alpha-alumina, Ge-Cl pair ($\mathrm{Ge_{Al}}$–$\mathrm{Cl_{O}}$), charge -1, spin 1/2, about C1 symmetry, nucleus: Al with 6 O at 1.87 to 2.06 Å, 2.82 Å from the atom with the most spin by DD-PBE0 on HSE06 geometries -> aluminum-27 nuclear quadrupole coupling eQV_zz/h 3.10 MHz, local spin population from Voronoi analysis 0.063 electrons
oxygen vacancy in amorphous In–Ga–Zn–O (In:Ga:Zn = 3:1:2), 168-atom model no. 6 by HSE06 (relaxed in HSE06) + transition-state theory with r2SCAN prefactors (remark: a learned potential made the glass; not checked against measurements; corrected for the glass's own relaxation; a lower path may be missing) -> common logarithm of the defect's diffusion coefficient in cm² s⁻¹, charge state +2, 100 °C -21.2
the gas-phase protolysis Cu(iPr-amd) + HN(CH3)2 → Cu(N(CH3)2) + HiPr-amd, HiPr-amd: N,N'-diisopropylacetamidine, iPr-amd: N,N'-diisopropylacetamidinate by transition-state theory with Eckart tunneling on PBE0-D3(BJ)//ωB97X-D3(BJ) (remark: the same calculation in ωB97M-V missed its lab check on rates; in ωB97M-V at 300 °C it's limited by the products' separation, so only an upper bound; overstated, as the saddle lies below the reactants; the pair may be trapped as a complex) -> log10 k at 100 °C (high-pressure limit, k in cm³ molecule⁻¹ s⁻¹) -19.2, log10 k at 200 °C (high-pressure limit, k in cm³ molecule⁻¹ s⁻¹) -16.9, log10 k at 300 °C (high-pressure limit, k in cm³ molecule⁻¹ s⁻¹) -15.4, log10 k at 400 °C (high-pressure limit, k in cm³ molecule⁻¹ s⁻¹) -14.3
ordered Hf$_{0.5}$Zr$_{0.5}$O$_2$ (space group Pc), H-Sr pair ($\mathrm{H_{i}}$–$\mathrm{Sr_{Hf}}$), polar orthorhombic phase, Hf and Zr in alternate (001) planes, charge 0, spin 1/2, about C1 symmetry, nucleus: Zr with 7 O at 2.02 to 2.31 Å, 2.1 Å from the atom with the most spin by r2SCAN on HSE06 geometries (remark: this charge is never the stable one) -> e²qQ/h (⁹¹Zr) -19.9 MHz, local spin population from Voronoi analysis -0.012 electrons
ZrSiO4 (space group I41/amd), Ti on Si's site, with the pure elements as reservoirs by r2SCAN with HSE06 band edges (remark: not checked against measurements) -> formation energy with the Fermi level at midgap 0.14 eV, favoured charge state with the Fermi energy at the middle of the band gap 0.00 e
reaction SiH2C(CH3)(NCH3)2* → Me-amd* + SiH2* on Ni/Si-terminated NiSi(010) (axes b < a < c), Me-amd: N,N'-dimethylacetamidinate by optB88-vdW//rev-vdW-DF2 (remark: not checked against measurements) -> reaction energy relative to isolated adsorbed species, without coadsorbate interactions -0.87 eV
As-doped wurtzite Al$_{0.67}$Sc$_{0.33}$N (8.33% anion substitution), zero stress, one Al$_{32}$Sc$_{16}$N$_{44}$As$_4$ special quasirandom structure (SQS), single-domain by r2SCAN+rVV10 -> clamped-ion piezoelectric stress constant e33 -0.54 C/m², e33 − e33^(0), with e33^(0) the clamped-ion term 2.23 C/m², clamped-ion elastic stiffness constant c33 362 GPa
quartz (silica) (space group P3$_2$21), K at an interstitial site ($\mathrm{K_{i}}$), charge 0, spin 1/2, about C1 symmetry, nucleus: K with 7 O at 2.40 to 2.76 Å, part of the defect, 2.93 Å from the atom with the most spin by r2SCAN on HSE06 geometries (remark: this charge is never the stable one; the isotropic part lacks core polarization) -> isotropic hyperfine constant a$_{iso}$ of potassium-39 3.27 MHz, b for ³⁹K (A∥ = a + 2b) 0.11 MHz
I⁻ coordination to aqueous [CuI(H$_2$O)$_3$] forming [CuI$_2$(H$_2$O)$_2$]⁻ with loss of H$_2$O by r2SCAN-D4/SMD//B3LYP-D4 with 12 explicit outer waters (remark: the same calculation in ωB97M-V/SMD missed its lab check; the method's mean absolute error on like measurements is 2.9 log units) -> decadic logarithm of the complexation constant at 25 °C 2.4
short-circuited Pt(111)/wurtzite Al$_{0.67}$Sc$_{0.33}$N(0001)/Pt(111) capacitor, 8 cation planes thick, ordered alloy with zigzag chains of the rarer cation, fcc Pt strained to fit the film, abrupt single-domain model, polarized from bottom to top, with one N vacancy in the layer of cation plane 7 from the bottom, one per 55 Å², neutral cell by r2SCAN+rVV10 (remark: not checked against measurements) -> uncorrected vacancy formation energy referenced to N$_2$ at 0 K 3.79 eV, excess Bader electron count due to the defect, summed over the bottom electrode's own atoms 0.07, excess Bader electron count due to the defect, summed over the top electrode's own atoms 0.34
CH$_3$CH$_2$CH$_2$CH_ads → CH$_3$CH$_2$CH$_2$C_ads + H_ads on aluminum-terminated Ni$_2$Al$_3$(10$\bar{1}$1) by r2SCAN+rVV10//rev-vdW-DF2 (remark: the same calculation in rev-vdW-DF2 missed its lab check) -> activation energy (E$_a$) relative to the adsorbed reactant state 1.27 eV
inward diffusion of B at the W(100) surface, 1.2 B atoms/nm², from its most stable site on the surface to that up to 2.15 Å deep by BEEF-vdW + harmonic transition-state theory on rescaled rev-vdW-DF2 geometries and vibrations (remark: not checked against measurements; the saddle leads to a state with a displaced host atom) -> log₁₀(k/s⁻¹) at 200 °C -12.8, log₁₀(k/s⁻¹) at 300 °C -8.2, log₁₀(k/s⁻¹) at 400 °C -5.0
hexagonal lanthanum oxide (space group P$\bar{3}$m1), Ni-on-La substitution ($\mathrm{Ni_{La}}$), charge -2, spin 1/2, about C1 symmetry, nucleus: La with 7 O at 2.37 to 2.72 Å and 1 Ni at 3.02 Å, 3.02 Å from the atom with the most spin by DFT-HSE06 (remark: hardly checked against measurements for such a metal; the isotropic part lacks core polarization) -> ¹³⁹La A-tensor principal component (smallest in magnitude) -4.93 MHz, intermediate-magnitude principal value of the HFC tensor A(¹³⁹La) -5.27 MHz, lanthanum-139 principal hyperfine constant A$_{zz}$ (largest in magnitude) -7.07 MHz
P solute at the Σ9 (114)[1$\bar{1}$0] STGB in fcc Cu, Cu-site substitution, solute areal density 0.92 nm⁻² by DFT-r2SCAN (remark: a lower structure may exist) -> shortest phosphorus-copper distance 2.36 angstrom, P solute Bader net charge -0.55 e, Δδ$_n$ (normal expansion, relative to clean GB) 0.01 angstrom
cyclo[CH(SiI)CHCHCHCH](ads) → Cp(ads) + SiI(ads) on tetragonal MoSi$_2$(110) with Mo/Si termination by harmonic transition-state theory on optB88-vdW//rev-vdW-DF2 (remark: the same calculation in rev-vdW-DF2 missed its lab check on barriers; the saddle has no imaginary mode on a rigid slab; the barrier may be too low, as DFT didn't follow the whole path; a much lower path may exist) -> log₁₀ of the forward rate constant k$_f$ (s⁻¹) at 200 °C 2.1, log₁₀ of the forward rate constant k$_f$ (s⁻¹) at 300 °C 4.2, log₁₀ of the forward rate constant k$_f$ (s⁻¹) at 400 °C 5.8, common logarithm of the rate constant of the back reaction in s⁻¹ per site, at 300 °C and unit coverages 6.3
In-P bond oxidation in an aqueous medium with Br$_2$ as the oxidizing agent (InP represented by an InCl$_2$(H$_2$O)-PH$_2$ cluster), 1 M etchant, +3 explicit H2O, multi-step oxidation by ωB97M-V/SMD//B3LYP-D4 (remark: this method missed its lab check; rough, as its top isn't a saddle; the metal has fewer neighbors than in many solids, so may react far more easily than its film; the metal may hold too few waters; ωB97M-V's barriers on metals are below measured ones) -> activation free energy at 25 °C (largest rise from the reactants or any earlier minimum) 17.8 kJ/mol, log10 of the Eyring rate constant per bond (s⁻¹) at 25 °C and 1 M etchant 9.7
wurtzite-structured Al$_{0.75}$Y$_{0.25}$N(0001) thin film with boron-terminated ZrB$_2$(0001) top and bottom electrodes shorted together, single-domain ordered alloy film of 8 cation planes, less abundant cation in zigzag chains, atomically sharp contacts to AlB$_2$-type ZrB$_2$ strained to the film by r2SCAN+rVV10 (remark: not checked against measurements; the electrode is strained by up to 5.6%) -> polarisation perpendicular to the film for its central atomic structure at E = 0, relative to the h-BN-like layered phase 119.8 μC/cm², electric displacement D at the film center 122.6 μC/cm², through-thickness strain in the middle of the film relative to bulk strained to the same in-plane lattice 0.4 %
Cu diffusion along the Σ11 (332)[1-10] symmetric tilt grain boundary in fcc Al by RPBE (remark: the same calculation in r2SCAN missed its lab check; may depend on the cell's width) -> activation energy in the easiest direction minus the bulk value -0.62 eV, Q$_{gb}$,min − Q$_{bulk}$ + E$_{seg}$ -0.99 eV
Si$_{52}$N$_{56}$H$_{16}$ model of Si-rich a-SiN:H with 13% hydrogen content, one H2 molecule, lowest-energy solute site in one amorphous cell, centred 2.18 Å from the nearest atom of the solute-free host, minimum solute–host separation r(H–H) = 2.05 Å by r2SCAN on r2SCAN+rVV10 geometries (remark: not checked against measurements; the glass is a bond-switching model) -> dissolution energy (referenced to the free gas, negative if favorable) 0.02 eV
amorphous Ga-Zn oxide (Ga:Zn = 2:1), Ga atom (bonded to 4 O; 3.57 Å from the defect) at an O vacancy holding one H (charge -1; as H on metal; the missing O was bonded to 3 Ga; nearest metals Ga at 1.5 Å, Ga at 1.7 Å, Ga at 2.1 Å, Zn at 3.6 Å and Ga at 3.6 Å) by DFT-r2SCAN (remark: such values missed their lab check; a learned potential made the glass; metals trap two of the electrons) -> ⁷¹Ga quadrupolar coupling constant C_Q -17.9 MHz, EFG asymmetry parameter η 0.22
rutile tin dioxide, Cu at an interstitial site ($\mathrm{Cu_{i}}$), charge state +2, 1 unpaired electron, free-carrier scattering neglected, defect concentration 1×10²⁰ cm⁻³, directionally averaged by r2SCAN + T-matrix and Boltzmann transport (remark: this method missed its lab check on dopants that give free carriers; the defect's scattering is probably a little low; leaves out scattering by the defect's spin or reorientation) -> κ$_{lat}$ at 300 K with defect-induced IFC changes alone (defect mass set to zero) 30.6 W/mK
Ar segregated at the Σ9 (114)[1$\bar{1}$0] symmetric tilt grain boundary in bcc Mo, 0.84 nm² per solute atom by DFT-r2SCAN (remark: this method missed its lab check) -> min E$_{seg}$ vs. substitutional solute in bulk Mo (E$_{seg}$ < 0: segregation favored) -2.71 eV
O-vacancy center plus extra F in the near-interface region of the Si$_4$O$_5$N$_2$/Si(001) structure, 1.5 Å from interface 1 on the amorphous Si$_4$O$_5$N$_2$ side by HISS (remark: one site in one model; not checked against measurements) -> binding energy E$_b$ with respect to a free F atom (E$_F$ at the Si VBM, E$_b$ > 0 if bound) 5.21 eV, E$_{bind}$ (isolated F atom reference, E$_F$ = E$_V$ + E$_g$/2 of Si, > 0 if bound) 4.51 eV
Hf(NMe2)4 adsorbed on bare rutile GeO2(110), adsorbed as the whole molecule, 0.93 per square nanometre by ωB97M-V//r2SCAN+rVV10 (remark: not checked against measurements; depends on the slab's thickness; at best metastable, as a reacted form is lower in r2SCAN+rVV10) -> E$_{ad}$ (negative values indicate attraction to the surface) -1.97 eV
Sn_Ti-doped cubic SrTiO$_3$ (Pm-3m) at 6.25% Ti-site occupancy (1.0×10^21 cm^-3), neutral dopants on a regular lattice, r2SCAN cell of the dopant-free crystal, SOC off by LAK on r2SCAN geometries (remark: not checked against measurements; forms that distort the whole host were lower) -> change in VBM energy due to doping, with the host atom cores as reference -0.023 eV, valence-band-edge spectral weight after doping 100 %, proportion of the VBM wavefunction residing on Sn 0.0 %, dopant-induced CB edge shift (host-core reference) 0.056 eV, Bloch spectral weight of the CB edge 75 %, Sn-projected weight of the conduction-band edge 0.0 %
Pt2Al3 (space group P-3m1), free-standing 0.58 nm diameter [2-1-10] nanowire, 7 atoms per repeat, as Al4Pt3 by PBEsol + non-self-consistent spin-orbit coupling on rescaled r2SCAN geometries (remark: functionals differ widely on its moments) -> N(E$_F$) 0.741 states/(eV atom)
aqueous oxidation of the Ge-Ge bond of Ge(OGeH3)2(GeH3)-GeH3 (a cluster model of germanium under its native oxide) by H2O2, 1 M etchant, +3 explicit H2O, multi-step oxidation by LC-ωPBE-D3(BJ)/SMD//B3LYP-D4 (remark: this method missed its lab check; ωB97M-V's barriers for Ge and SiGe are far above those from measured etch rates) -> activation free energy at 25 °C (largest rise from the reactants or any earlier minimum) 150.6 kJ/mol, log10 of the Eyring rate constant per bond (s⁻¹) at 25 °C and 1 M etchant -13.6
GaSb(110) clean surface, reaction In(CH3)3(g) → In(CH3)2* + CH3* (dissociative adsorption; In(CH3)2 goes to the Sb atom and CH3 to the Ga atom) at two bonded surface atoms (bare Ga and bare Sb), 1.58 nm² supercell by ωB97M-V//r2SCAN+rVV10 (remark: not checked against measurements) -> adsorption energy before reaction (negative if bound) -0.79 eV, energy of the product relative to the separated reactants -1.77 eV
[Bi(SO$_4$)(OH)(H$_2$O)$_5$] in water, distorted pentagonal bipyramidal, singlet, ligand bound by 1 sulfuryl O; ligand, in any protonation state: sulfate by ωB97M-V/SMD//B3LYP-D4 with no outer waters -> energy of the highest occupied molecular orbital -9.977 eV, E$_{LUMO}$ (possibly a diffuse state) 0.615 eV, continuum solvation energy -323.9 kJ/mol, electric dipole moment 25.10 D
Ge diffusion along the (10-12)[1-210] symmetric tilt grain boundary in hcp Ru by DFT-r2SCAN (remark: this method missed its lab check) -> migration energy of the Ge–vacancy pair on Ru sites along [1$\bar{2}$10] 2.27 eV, migration energy of the Ge–vacancy pair on Ru sites along [10$\bar{1}$$\bar{1}$] 2.78 eV, E$_m$^[1$\bar{2}$10] (Ge interstitial/interstitialcy) 0.94 eV
Cl on O's site in amorphous In-Zn oxide (In:Zn = 1:5), at an O site originally bonded to Zn at 1.96 Å, Zn at 1.99 Å, Zn at 2.01 Å, Zn at 2.09 Å, Fermi level at the conduction band minimum, against ½Cl2 and ½O2 by HISS (remark: a learned potential made the glass; not checked against measurements; one site in one model) -> E$_{form}$, charge state +1 1.33 eV
unsupported (100) nanosheet comprising 6 cationic layers of orthorhombic Pca21-HfO$_2$, 1×2 surface cell, polar axis c, bare, 2 Y on the Hf sublattice and 1 O vacancy per 51 Å² cell, defects in the middle layers by r2SCAN+rVV10 (remark: not checked against measurements; the doped film is only metastable) -> dopant-induced mean bond-vector change of cation layer 1 (counted from each surface and averaged over both faces) 0.18 angstrom, dopant-induced mean bond-vector change of cation layer 2 (counted from each surface and averaged over both faces) 0.21 angstrom, dopant-induced mean bond-vector change of cation layer 3 (counted from each surface and averaged over both faces) 0.23 angstrom